Calculated properties

Calculations on TlCdAsS₃ [C2/m, #12] with r2SCAN+rVV10 yield a formation energy from the elements of -0.47 eV/atom.
Calculations on RaRh [P6₃/mmc, #194] with r2SCAN meta-GGA yield a formation energy from the elements of -0.07 eV/atom.
With r2SCAN meta-GGA, we obtain for RbPb₂F₅ [Cccm, #66] a formation energy from the elements of -2.60 eV/atom.
With r2SCAN meta-GGA, we obtain for Na₄GeO₄ [P1̄, #2] a formation energy from the elements of -1.87 eV/atom.
Calculations on LuCoSi₃ [I4mm, #107] with r2SCAN meta-GGA yield a formation energy from the elements of -0.56 eV/atom.
With r2SCAN+rVV10, we obtain for Pt₃Ga₇ [Im3̄m, #229] a formation energy from the elements of -0.55 eV/atom.
Calculations on Ac₂Sn₂O₇ [Cmc2₁, #36] with r2SCAN meta-GGA yield a formation energy from the elements of -2.73 eV/atom.
With r2SCAN+rVV10, we obtain for ScPd3B [Pm-3m] a formation energy from the elements of -0.53 eV/atom.
Calculations on GaAlO₃ [Pna2₁, #33] with r2SCAN meta-GGA yield a formation energy from the elements of -2.67 eV/atom.
Calculations on YCuAs₂ [I4/mmm, #139] with r2SCAN meta-GGA yield a formation energy from the elements of -0.92 eV/atom.
With r2SCAN meta-GGA, we obtain for Mg4ZnO5 [I4/m] a formation energy from the elements of -2.69 eV/atom.
With r2SCAN meta-GGA, we obtain for CuGeS₂ [C2/m, #12] a formation energy from the elements of -0.28 eV/atom.
Calculations on Be2ZrTe4 [R-3m] with r2SCAN+rVV10 yield a formation energy from the elements of -0.60 eV/atom.
Calculations on TlCu₃Se₂ [R3m, #160] with r2SCAN meta-GGA yield a formation energy from the elements of -0.18 eV/atom.
Calculations on Ag₂Au₃SeS₄ [C2/m, #12] with r2SCAN meta-GGA yield a formation energy from the elements of -0.12 eV/atom.
With HSE06+D3, we obtain for NaZnAsO₄ [P6₃, #173] a formation energy from the elements of -1.63 eV/atom.
Calculations on Pb3Mg4TiO12 [Pbca] with r2SCAN+rVV10 yield a formation energy from the elements of -2.16 eV/atom.
Calculations on CaGaAlO₄ [P2₁/m, #11] with r2SCAN meta-GGA yield a formation energy from the elements of -2.87 eV/atom.
Calculations on AcIr₄B₄ [I4/m, #87] with r2SCAN meta-GGA yield a formation energy from the elements of -0.53 eV/atom.
Calculations on NpO₃F [Immm, #71] with r2SCAN meta-GGA yield a formation energy from the elements of -2.73 eV/atom.
Calculations on SrSc₂Se₄ [Pnma, #62] with r2SCAN+rVV10 yield a formation energy from the elements of -2.09 eV/atom.
With r2SCAN meta-GGA, we obtain for Ni₇Pb₄As₆ [R3̄m, #166] a formation energy from the elements of -0.20 eV/atom.
Calculations on Li₂HfTeO₆ [R3, #146] with r2SCAN meta-GGA yield a formation energy from the elements of -2.33 eV/atom.
With r2SCAN meta-GGA, we obtain for Rh₃PbGe₂ [P6/mmm, #191] a formation energy from the elements of -0.39 eV/atom.